First-principles data

When Nb6AlSn (space group Pm-3) is calculated with DFT (r2SCAN), the mean Bader basin volume (Nb) is 17.9 Å³, the mean Bader basin volume (Al) is 14.7 Å³ and the mean Bader basin volume (Sn) is 22.4 Å³.

When rhombohedral FrK₂Au₃Sb₂ (space group R3̄m, #166) is calculated with r2SCAN+rVV10, the mean Bader basin volume (Fr) is 42.2 Å³, the mean Bader basin volume (K) is 21.7 Å³, the mean Bader basin volume (Au) is 29.5 Å³ and the mean Bader basin volume (Sb) is 39.4 Å³.

When Ba2Zn2B6O13 (space group P-1) is calculated with DFT (r2SCAN), the mean Bader basin volume (Ba) is 25.3 Å³, the mean Bader basin volume (Zn) is 11.1 Å³, the mean Bader basin volume (B) is 1.4 Å³ and the mean Bader basin volume (O) is 15.3 Å³.

We ran r2SCAN+rVV10 on NH4CN7 (space group P21) and found that its mean Bader basin volume (C) is 5.1 Å³, its mean Bader basin volume (H) is 2.7 Å³ and its mean Bader basin volume (N) is 13.5 Å³.

When hexagonal LaRh₂Zn₃ (space group P6/mmm, #191) is calculated with DFT (r2SCAN), the mean Bader basin volume (La) is 21.9 Å³, the mean Bader basin volume (Rh) is 19.2 Å³ and the mean Bader basin volume (Zn) is 14.8 Å³.

We ran DFT (r2SCAN) on La2CuZn16 (space group R3m) and found that its mean Bader basin volume (La) is 22.2 Å³, its mean Bader basin volume (Cu) is 14.7 Å³ and its mean Bader basin volume (Zn) is 15.5 Å³.

When orthorhombic La₂ScAg (space group Imm2, #44) is calculated with DFT (r2SCAN), the mean Bader basin volume (La) is 30.5 Å³, the mean Bader basin volume (Sc) is 22.1 Å³ and the mean Bader basin volume (Ag) is 33.0 Å³.

When tetragonal MgNbIr₂ (space group I4/mmm, #139) is calculated with DFT (r2SCAN), the mean Bader basin volume (Mg) is 4.8 Å³, the mean Bader basin volume (Nb) is 12.5 Å³ and the mean Bader basin volume (Ir) is 22.3 Å³.

We ran DFT (r2SCAN) on monoclinic Y₆IrSe₃S₂ (space group C2/m, #12) and found that its mean Bader basin volume (Y) is 15.6 Å³, its mean Bader basin volume (Ir) is 34.6 Å³, its mean Bader basin volume (Se) is 32.0 Å³ and its mean Bader basin volume (S) is 27.8 Å³.

When orthorhombic RbReCl₄ (space group Cmcm, #63) is calculated with r2SCAN+rVV10, the mean Bader basin volume (Rb) is 27.2 Å³, the mean Bader basin volume (Re) is 13.3 Å³ and the mean Bader basin volume (Cl) is 28.4 Å³.

We ran DFT (r2SCAN) on monoclinic Y₄Ni₂GaGe₄ (space group C2/m, #12) and found that its mean Bader basin volume (Y) is 15.8 Å³, its mean Bader basin volume (Ni) is 15.9 Å³, its mean Bader basin volume (Ga) is 25.5 Å³ and its mean Bader basin volume (Ge) is 23.1 Å³.

When triclinic C₂₄H₃₄Cl₂N₄NiO₄P₂S₄ (space group P1̄, #2) is calculated with r2SCAN+rVV10, the mean Bader basin volume (N) is 13.8 Å³, the mean Bader basin volume (H) is 6.6 Å³, the mean Bader basin volume (Ni) is 13.1 Å³, the mean Bader basin volume (C) is 9.7 Å³, the mean Bader basin volume (P) is 4.7 Å³ and the mean Bader basin volume (O) is 14.0 Å³.